crystal  space group  case  method  remark  result
Ge (germanium)  -  Au substitutional, at the measured lattice, charge -2, spin 1/2, about Cs symmetry, nucleus: Ge with 4 Ge at 2.45 to 2.46 Å, 4.05 Å from the atom with the most spin, mean of 2 alike  DD-PBE0 on HSE06 geometries  sensitive to the k-mesh; the isotropic part lacks core polarization  isotropic ⁷³Ge hyperfine coupling a -10.0 MHz; axial ⁷³Ge hyperfine coupling b (A∥ = a + 2b) -1.82 MHz
pristine (010) facet of Pnma NiSi (smallest lattice constant b)  -  F atom (in F4Ta; bonded to Ta; one of 3 alike) of reacted TaF5 (split into F4Ta (on Si) and F (on Si)), coverage 0.89 × 10¹⁴ cm⁻²  RPBE ΔSCF on r2SCAN+rVV10 geometries  its lab check passed, but had no case like this; the thin slab distorts; the surface is metastable, as it has a lower form; other products may be lower  core-level F 1s binding energy (from the Fermi level, calibrated to one measured line) 685.09 eV
interstitial O in amorphous InGaZnO4  -  -  HSE06 hybrid DFT  a learned potential made the glass; not checked against measurements; it may sooner change its charge at some sites; a lower hop is often missed  standard deviation over sites of the lowest single-hop barrier (charge -2, the spare oxide ion moves on) 0.31 eV
reaction Al(dmap)Cl2* → Al(dmap)Cl* + Cl* on Al/Cu-terminated θ-CuAl2(101)  -  dmap: 1-dimethylamino-2-propoxide  rev-vdW-DF2  this method puts whole depositions too far uphill  reaction energy (each species adsorbed separately) -0.10 eV
hydroxylated rutile SnO2(110) (4.7 terminal OH nm⁻², 4.7 bridging OH nm⁻²)  -  reaction O-ZnCl* + H2O → O-Zn(OH)* + HCl (co-reactant's ligand exchange; following O-H* + ZnCl2 → O-ZnCl* + HCl; the grafted Zn is bonded to one O and one OH of the surface), surface supercell of 1.29 nm²  r2SCAN+rVV10  not checked against measurements; sensitive to the slab's thickness  adsorption energy before reaction (negative if bound) -1.18 eV; reaction energy (from the separated reactants to the separated products, at the best site found) 1.05 eV
zincblende Si0.5Ge0.5  -  complex formed by Ga replacing Si and Ga replacing Si, an ordered alloy, charge -1, spin 1/2, about C2v symmetry, nucleus: Si with 4 Ge at 2.37 to 2.41 Å, 2.37 Å from the atom with the most spin, mean of 2 alike  r2SCAN on HSE06 geometries  the cell is far too small for this state; the isotropic part lacks core polarization  isotropic ²⁹Si hyperfine coupling a 2.93 MHz; axial ²⁹Si hyperfine coupling b (A∥ = a + 2b) -0.96 MHz
amorphous Ga-Zn oxide (Ga:Zn = 1:5)  -  Zn atom (bonded to 5 O at 2.01 to 2.24 Å), defect-free, quenched sample 3  LAK on r2SCAN geometries  such values missed their lab check; a learned potential made the glass  quadrupole coupling C_Q of ⁶⁷Zn 9.2 MHz
hydrogen-terminated silicon (100) in the 2×1 reconstruction (one H at each end of every dimer)  -  one impact of a neutral 25 eV H atom, normal incidence, impact parameter 1.92 Å to Si (1.2 Å below the top) and 0.14 Å to another Si (2.5 Å below the top), slab at 0 K, depths below the host's highest atom, negative above it  r2SCAN molecular dynamics  the pseudopotentials make the closest collision's repulsion too low; one trajectory, not a mean  depth of the projectile (at 5.6 fs) 1.41 Å; depth of the projectile (at 6.4 fs) 1.79 Å; depth of the projectile (at 9.3 fs) 0.56 Å; depth of the projectile (at 12.2 fs) -1.03 Å; depth of the projectile (at 15.2 fs) -2.77 Å; depth of the projectile (at 18.3 fs) -4.59 Å
C(CH3)CH2CH2CH2CH2 ring adsorbed on Rh(100)  -  -  rev-vdW-DF2  -  shortest bond from adsorbate C to surface Rh 2.14 Å; shortest bond from adsorbate H to surface Rh 2.00 Å; longest C-C bond length within the adsorbate 1.54 Å
NH2/NH-terminated a-Si3N4 (4.3 NH2 nm⁻², 4.3 NH nm⁻²)  -  etch step (*N)SiF3 + HF(g) → *NH + SiF4(g) (HF breaking the last Si-N back bond; once the site has reacted with 2 HF), Si site with initial Si-F bond lengths of 1.58, 1.58 and 1.58 Å and Si-N of 1.67 Å, cleavage of the 1.67 Å bond, 1.16 nm² surface cell  HSE06-D3(BJ)//r2SCAN+rVV10  its edge-sharing tetrahedra may be unusually reactive; one patch of a glass that a learned potential made; one site of one small amorphous model; the surface is metastable, as it has a lower form  computed gap of the thin slab with its surface states (after the step, with any gaseous product gone) 4.25 eV; highest occupied level of the slab (after the step, with any gaseous product gone, relative to vacuum) -5.10 eV; lowest unoccupied level of the slab (after the step, with any gaseous product gone, relative to vacuum) -0.85 eV
hafnon (hafnium silicate)  -  Sc replacing Hf  r2SCAN with HSE06 band edges + a polaron self-interaction correction  such peaks were too low in GaN; this method missed its lab check on levels  emission peak if radiative (electron capture at charge 0) 5.21 eV
gaseous SiCl2(NMe2)  -  name: dichloro(dimethylamido)silicon  G0W0@ωB97X-D3(BJ)//ωB97X-D3(BJ)  not checked against measurements  binding energy of occupied level 19 (counted from the highest, with levels of like energy grouped) 23.5 eV; binding energy of occupied level 20 (counted from the highest, with levels of like energy grouped) 25.0 eV; binding energy of occupied level 21 (counted from the highest, with levels of like energy grouped) 25.6 eV; binding energy of occupied level 22 (counted from the highest, with levels of like energy grouped) 28.5 eV
scission by HF(aq) with H3PO4(aq) of the Si–N bond in the Si(NH2)3-NHSiH3 cluster model of SiN_x  -  1 M pre-complexed etchant, +3 explicit H2O, associative route  r2SCAN-D4/SMD//B3LYP-D4  this method missed its lab check  Gibbs energy of the third transition state relative to the separated reactants (Si-O forms and H transfer, 25 °C) -55.1 kJ/mol; Gibbs energy of the third intermediate relative to the separated reactants (adduct, 25 °C) -134.9 kJ/mol; Gibbs energy of the fourth transition state relative to the separated reactants (H transfer, 25 °C) -124.6 kJ/mol
Re (rhenium)  P63/mmc, hexagonal  dissolved Sc  r2SCAN meta-GGA  this method missed its lab check on differences between solutes  equilibrium activation energy of diffusion by vacancies, from its most stable site 4.36 eV
V-doped ZnO (P63mc, 6.25% of Zn sites substituted, 2.6×10²¹ cm⁻³)  -  periodically repeated neutral dopants, lattice constants fixed at the undoped r2SCAN values, no SOC  HSE06 on r2SCAN geometries  not checked against measurements  shift of the valence band edge on doping (aligned at the host's cores) -0.045 eV; spectral weight kept by the valence band edge 74 %; share of the valence band edge on V 0.2 %; shift of the conduction band edge on doping (aligned at the host's cores) -0.229 eV; spectral weight kept by the conduction band edge 99 %; share of the conduction band edge on V 2.0 %
interstitial H near the a-La2O3/a-SiO2 interface  -  host a-La2O3, depth from interface 2: 5.3 Å, bonded neighbors: 1 O at q = +1, 3 La at q = -1  HISS  one site in one model; the H stays a proton, with its electrons on the stack's own atoms; not converged with the cell's size; the same calculation in HSE06 missed its lab check  effective correlation energy U (charge 0) -1.87 eV
chlorinated monoclinic HfO2(-111), with 9.2 Cl per nm²  -  reaction Hf(SCH3)2* + Cl* + CH3SH(g) → Hf(SCH3)3* + HCl(g) at a top Hf atom (originally bonded to 4 O and 3 Cl), 1.31 nm² cell  HSE06-D3(BJ)//r2SCAN+rVV10  not checked against measurements; includes the strain of a crowded layer; may include a rearrangement of the surface  reaction energy of the ligand's uptake 0.24 eV
vacancy-compensated Gd-doped Pca2₁ HfO2, Gd on 6.25% of cation sites and vacancies on 1.56% of O sites  -  Hf30Gd2O63 SQS (one configuration), (111) film strained biaxially by -2%, collective polarization reversal, o-t-o path  HSE06 on r2SCAN+rVV10 geometries  not checked against measurements  switching barrier 49.4 meV per formula unit
a-InZnO (In:Zn = 2:1)  -  In atom (bonded to 5 O at 2.04 to 2.32 Å), quenched structure 7, no defects  r2SCAN with semicore states  such values missed their lab check, which had only other elements; a learned potential made the glass  quadrupole coupling C_Q of ¹¹⁵In 295 MHz
a-InGaO (In:Ga = 2:1)  -  O atom (bonded to 2 In and 1 Ga; 3.53 Å from the defect) at interstitial H (charge -1; as a hydroxyl; nearest metals In at 2.4 Å, Ga at 2.4 Å, In at 2.6 Å, In at 2.6 Å and In at 3.1 Å)  LAK on r2SCAN geometries  such values missed their lab check; a learned potential made the glass; metals trap two of the electrons, and in HSE06 such forms are almost never as stable as charge +1; includes a lasting rearrangement of the glass  quadrupole coupling C_Q of ¹⁷O 5.14 MHz
SrTiO3/CaTiO3 superlattice (perovskite structure, (110) orientation)  -  3 and 1 cation planes in turn, stress-free, space group Pnc2, pseudocubic axes a ≤ b, single domain at 0 K and fixed strain  DFT (PBEsol)  the same calculation in r2SCAN+rVV10 missed its lab check; a very soft mode makes the permittivity uncertain normal to the layers; the cell is polar, so this may be a frozen ferroelectric's response; omits the quantum motion that keeps real SrTiO3 non-polar  mean static permittivity 360; static permittivity normal to the layers 580; static permittivity along a 500; static permittivity along b 500; static permittivity along c 74.9
product complex of the gas-phase abstraction Ni(tmeda)Cl2 + O → Ni(CH3N(CH3)CH2CHN(CH3)CH3)Cl2 + OH  -  triplet; tmeda: tetramethylethylenediamine  ωB97X-D3(BJ)  -  C-H distance (bond that the reaction breaks) 4.18 Å; C-H Mayer bond order (bond that the reaction breaks) 0.00; O-H distance (bond that the reaction forms) 0.96 Å; O-H Mayer bond order (bond that the reaction forms) 0.98
rutile germanium dioxide  P42/mnm, tetragonal  complex formed by As replacing Ge and As replacing Ge, charge +1, spin 1/2, about C2v symmetry, nucleus: Ge with 6 O at 1.86 to 1.91 Å, 3.44 Å from the atom with the most spin, mean of 2 alike  HSE06 hybrid DFT  this charge is never the stable one; the isotropic part lacks core polarization  principal ⁷³Ge hyperfine value (smallest in size) -16.9 MHz; principal ⁷³Ge hyperfine value (middle in size) -16.9 MHz; principal ⁷³Ge hyperfine value (largest in size) -17.9 MHz
amorphous Si-O-C network in which 9% of the atoms are C and none are H (model stoichiometry Si42C10O64)  -  reaction Si-O + HBr → Si-Br + H-O of one molecule with one Si-O bond, at the bond with the lowest-energy activated complex found  PBE0-D3(BJ) on r2SCAN+rVV10 geometries  barely checked against measurements; the glass is a bond-switching model; probably about 0.2 eV too low, to judge by coupled cluster on molecules  activation barrier (from the molecule's lowest state beside the bond) 0.52 eV